Simulation summary

According to r2SCAN, Zr<sub>5</sub>Ga<sub>2</sub>Bi in I4/mcm, no. 140 has a field gradient Vzz (Ga) of -4.64 ×10²¹ V/m², a field gradient's asymmetry (Ga) of 0.98, a quadrupole coupling size (Ga) of 19.2 MHz, a highest NQR line (Ga) of 11.0 MHz, a field gradient Vzz (Bi) of 6.00 ×10²¹ V/m² and a field gradient's asymmetry (Bi) of 0.00.
According to r2SCAN, Mg14CrSn in Amm2 has a field gradient Vzz (Cr) of 0.52 ×10²¹ V/m², a field gradient's asymmetry (Cr) of 0.63, a quadrupole coupling size (Cr) of 1.90 MHz, a highest NQR line (Cr) of 1.01 MHz, a field gradient Vzz (Sn) of 3.78 ×10²¹ V/m² and a field gradient's asymmetry (Sn) of 0.29.
According to r2SCAN, Ra<sub>2</sub>GdOsO<sub>6</sub> in Fm-3m, no. 225 has a field gradient Vzz (Ra) of 0.47 ×10²¹ V/m², a field gradient's asymmetry (Ra) of 0.00, a field gradient Vzz (Gd) of -0.153 ×10²¹ V/m², a field gradient's asymmetry (Gd) of 0.00, a quadrupole coupling size (Gd) of 4.71 MHz and a highest NQR line (Gd) of 2.36 MHz.
At the r2SCAN level, KAgF<sub>5</sub> in C2/m, no. 12 shows a field gradient Vzz (K) of 1.34 ×10²¹ V/m², a field gradient's asymmetry (K) of 0.93, a quadrupole coupling size (K) of 1.95 MHz, a highest NQR line (K) of 1.11 MHz, a field gradient Vzz (Ag) of -6.37 ×10²¹ V/m² and a field gradient's asymmetry (Ag) of 0.17.
At the r2SCAN level, AuSnIrSe<sub>3</sub> in Cmcm, no. 63 shows a field gradient Vzz (Sn) of -14.6 ×10²¹ V/m² and a field gradient's asymmetry (Sn) of 0.53.
At the r2SCAN+U level, Na2VF5 in C2/c shows a field gradient Vzz (Na) of -0.61 ×10²¹ V/m², a field gradient's asymmetry (Na) of 0.19, a quadrupole coupling size (Na) of 1.54 MHz, a highest NQR line (Na) of 0.775 MHz, a field gradient Vzz (V) of -6.15 ×10²¹ V/m² and a field gradient's asymmetry (V) of 0.15.
According to r2SCAN, ErSnGe in Cmcm has a field gradient Vzz (Sn) of -16.7 ×10²¹ V/m², a field gradient's asymmetry (Sn) of 0.13, a field gradient Vzz (Ge) of -11.0 ×10²¹ V/m², a field gradient's asymmetry (Ge) of 0.71, a quadrupole coupling size (Ge) of 52.0 MHz and a highest NQR line (Ge) of 8.30 MHz.
At the r2SCAN level, LaPd<sub>2</sub>Al<sub>4</sub> in Pnma, no. 62 shows a field gradient Vzz (La) of 4.25 ×10²¹ V/m², a field gradient's asymmetry (La) of 0.62, a quadrupole coupling size (La) of 21.2 MHz and a highest NQR line (La) of 4.36 MHz.
At the r2SCAN level, Hf<sub>4</sub>CoCu in P4/mmm, no. 123 shows a field gradient Vzz (Co) of -1.78 ×10²¹ V/m², a field gradient's asymmetry (Co) of 0.00, a quadrupole coupling size (Co) of 18.1 MHz, a highest NQR line (Co) of 3.87 MHz, a field gradient Vzz (Cu) of -3.82 ×10²¹ V/m² and a field gradient's asymmetry (Cu) of 0.00.
According to r2SCAN, Y4Zn3Sn in R-3m has a field gradient Vzz (Sn) of 1.36 ×10²¹ V/m² and a field gradient's asymmetry (Sn) of 0.00.
According to r2SCAN, SrZrPd<sub>2</sub>Sb<sub>2</sub> in P-3m1, no. 164 has a field gradient Vzz (Sb) of -4.03 ×10²¹ V/m², a field gradient's asymmetry (Sb) of 0.00, a quadrupole coupling size (Sb) of 52.9 MHz and a highest NQR line (Sb) of 15.9 MHz.
At the r2SCAN level, CuAu<sub>3</sub>Al in C2/m, no. 12 shows a field gradient Vzz (Cu) of -1.70 ×10²¹ V/m², a field gradient's asymmetry (Cu) of 0.19, a quadrupole coupling size (Cu) of 9.07 MHz, a highest NQR line (Cu) of 4.56 MHz, a field gradient Vzz (Al) of 2.12 ×10²¹ V/m² and a field gradient's asymmetry (Al) of 0.31.
At the r2SCAN level, Hf<sub>4</sub>Pd<sub>2</sub>In<sub>5</sub> in P2/m, no. 10 shows a field gradient Vzz (Pd) of -7.94 ×10²¹ V/m², a field gradient's asymmetry (Pd) of 0.79, a quadrupole coupling size (Pd) of 127 MHz and a highest NQR line (Pd) of 34.7 MHz.
At the r2SCAN+rVV10 level, Ag<sub>2</sub>Te in P42<sub>1</sub>2, no. 90 shows a field gradient Vzz (Ag) of -12.0 ×10²¹ V/m², a field gradient's asymmetry (Ag) of 0.43, a field gradient Vzz (Te) of 9.13 ×10²¹ V/m² and a field gradient's asymmetry (Te) of 0.00.
At the r2SCAN level, Pd<sub>8</sub>Sb<sub>2</sub>Se in C2/m, no. 12 shows a field gradient Vzz (Sb) of 3.50 ×10²¹ V/m², a field gradient's asymmetry (Sb) of 0.33, a quadrupole coupling size (Sb) of 46.0 MHz, a highest NQR line (Sb) of 13.5 MHz, a field gradient Vzz (Se) of -3.39 ×10²¹ V/m² and a field gradient's asymmetry (Se) of 0.98.
According to r2SCAN+rVV10, CsGeBrF2 in P21/m has a field gradient Vzz (Cs) of 4.81 ×10²¹ V/m², a field gradient's asymmetry (Cs) of 0.17, a quadrupole coupling size (Cs) of 0.399 MHz, a highest NQR line (Cs) of 0.085 MHz, a field gradient Vzz (Ge) of -17.3 ×10²¹ V/m² and a field gradient's asymmetry (Ge) of 0.35.
According to r2SCAN, Mn<sub>3</sub>B in I-4, no. 82 has a field gradient Vzz (B) of 0.55 ×10²¹ V/m², a field gradient's asymmetry (B) of 0.66, a quadrupole coupling size (B) of 0.544 MHz and a highest NQR line (B) of 0.291 MHz.
At the r2SCAN level, Fe<sub>5</sub>As in Cmmm, no. 65 shows a field gradient Vzz (As) of 1.80 ×10²¹ V/m², a field gradient's asymmetry (As) of 0.49, a quadrupole coupling size (As) of 13.5 MHz and a highest NQR line (As) of 7.03 MHz.
According to r2SCAN, TmWO<sub>4</sub>Cl in P-1, no. 2 has a field gradient Vzz (W) of 9.67 ×10²¹ V/m², a field gradient's asymmetry (W) of 0.66, a field gradient Vzz (Cl) of 4.01 ×10²¹ V/m², a field gradient's asymmetry (Cl) of 0.72, a quadrupole coupling size (Cl) of 7.92 MHz and a highest NQR line (Cl) of 4.29 MHz.
At the r2SCAN level, Ir<sub>2</sub>ZnIn<sub>2</sub> in C2/c, no. 15 shows a field gradient Vzz (Zn) of -11.3 ×10²¹ V/m², a field gradient's asymmetry (Zn) of 0.29, a quadrupole coupling size (Zn) of 33.2 MHz, a highest NQR line (Zn) of 9.80 MHz, a field gradient Vzz (In) of 14.8 ×10²¹ V/m² and a field gradient's asymmetry (In) of 0.51.
According to r2SCAN, Y<sub>6</sub>MgAg<sub>5</sub> in Immm, no. 71 has a field gradient Vzz (Mg) of -0.31 ×10²¹ V/m², a field gradient's asymmetry (Mg) of 0.33, a quadrupole coupling size (Mg) of 1.50 MHz and a highest NQR line (Mg) of 0.441 MHz.
According to r2SCAN, HfNbN in P3m1, no. 156 has a field gradient Vzz (Hf) of -4.62 ×10²¹ V/m², a field gradient's asymmetry (Hf) of 0.00, a quadrupole coupling size (Hf) of 377 MHz, a highest NQR line (Hf) of 80.7 MHz, a field gradient Vzz (Nb) of -4.57 ×10²¹ V/m² and a field gradient's asymmetry (Nb) of 0.00.
According to r2SCAN, Ba2Rh3IrO12 in R3m has a field gradient Vzz (Rh) of -10.6 ×10²¹ V/m² and a field gradient's asymmetry (Rh) of 0.43.
At the r2SCAN level, BaCa<sub>3</sub>Cu in Pm-3m, no. 221 shows a field gradient Vzz (Ba) of 0.00 ×10²¹ V/m², a field gradient Vzz (Ca) of -3.97 ×10²¹ V/m², a field gradient's asymmetry (Ca) of 0.00, a quadrupole coupling size (Ca) of 3.92 MHz, a highest NQR line (Ca) of 0.839 MHz and a field gradient Vzz (Cu) of 0.00 ×10²¹ V/m².
According to r2SCAN, Ti<sub>5</sub>Co<sub>4</sub>Ga in P4/mmm, no. 123 has a field gradient Vzz (Ga) of -3.54 ×10²¹ V/m², a field gradient's asymmetry (Ga) of 0.00, a quadrupole coupling size (Ga) of 14.7 MHz and a highest NQR line (Ga) of 7.33 MHz.
According to r2SCAN, Ca<sub>2</sub>ScMn<sub>6</sub>Si<sub>6</sub> in I4/mmm, no. 139 has a field gradient Vzz (Ca) of -0.56 ×10²¹ V/m², a field gradient's asymmetry (Ca) of 0.00, a quadrupole coupling size (Ca) of 0.554 MHz, a highest NQR line (Ca) of 0.119 MHz, a field gradient Vzz (Sc) of -1.58 ×10²¹ V/m² and a field gradient's asymmetry (Sc) of 0.00.
According to r2SCAN+rVV10, PbUF<sub>7</sub> in P-1, no. 2 has a field gradient Vzz (Pb) of -25.0 ×10²¹ V/m² and a field gradient's asymmetry (Pb) of 0.59.
At the r2SCAN+rVV10 level, Ba<sub>2</sub>CuP<sub>2</sub> in C2/m, no. 12 shows a field gradient Vzz (Cu) of 10.3 ×10²¹ V/m², a field gradient's asymmetry (Cu) of 0.21, a quadrupole coupling size (Cu) of 54.9 MHz and a highest NQR line (Cu) of 27.7 MHz.
According to r2SCAN, Ca<sub>2</sub>Zn<sub>2</sub>Ge in C2/m, no. 12 has a field gradient Vzz (Ge) of -6.92 ×10²¹ V/m², a field gradient's asymmetry (Ge) of 0.93, a quadrupole coupling size (Ge) of 32.8 MHz and a highest NQR line (Ge) of 5.06 MHz.
At the r2SCAN level, SrRhRuO6 in P312 shows a field gradient Vzz (Ru) of 0.96 ×10²¹ V/m², a field gradient's asymmetry (Ru) of 0.00, a quadrupole coupling size (Ru) of 10.7 MHz, a highest NQR line (Ru) of 3.20 MHz, a field gradient Vzz (O) of -5.39 ×10²¹ V/m² and a field gradient's asymmetry (O) of 0.71.
According to r2SCAN, La<sub>6</sub>RhPd<sub>3</sub> in P2<sub>1</sub>/c, no. 14 has a field gradient Vzz (Rh) of 5.51 ×10²¹ V/m² and a field gradient's asymmetry (Rh) of 0.28.
At the r2SCAN level, Ti2V4Al3 in C2/m shows a field gradient Vzz (Ti) of -2.95 ×10²¹ V/m², a field gradient's asymmetry (Ti) of 0.13, a quadrupole coupling size (Ti) of 17.6 MHz and a highest NQR line (Ti) of 3.77 MHz.